Calculated properties

bare α-Al2O3 (0001) substrate, surface Al atom (bonded to 3 O, and to F of the adsorbate; 0.2 Å above the adsorbate-free surface's top heavy atom) beside reacted SiMe3F (split into C2H6FSi (on Al and O) and CH3 (on Al)), surface coverage 0.73 nm⁻² by r2SCAN ΔSCF on r2SCAN+rVV10 geometries (remark: its lab check passed, but had no case like this; its calibration, in a metal, may not carry over; other products may be lower) => Al 2p3/2 XPS binding energy referred to the vacuum level of the surface before adsorption and calibrated to a single measured peak 78.97 eV
clean RuAl(110) surface, surface Al atom (bonded to 6 Ru and 3 Al, and to 2 C of the adsorbate; 0.3 Å below the adsorbate-free surface's top heavy atom) beside intact adsorbed NiCp2, surface coverage 1.00 nm⁻² by r2SCAN ΔSCF on r2SCAN+rVV10 geometries (remark: its lab check passed, but had no case like this; partly dissociated, with a bond stretched by over 18%; its calibration, in a metal, may not carry over) => Al 2p3/2 binding energy (referenced to the Fermi level, calibrated to one measured line) 71.92 eV